F at the (10-11)[1-210] symmetric tilt grain boundary in hcp Ru, one solute atom per 0.66 nm² | r²SCAN (remark: this method missed its lab check) | ΔE_seg for the most stable segregation site, bulk Ru substitutional reference (negative = attractive): -0.73 eV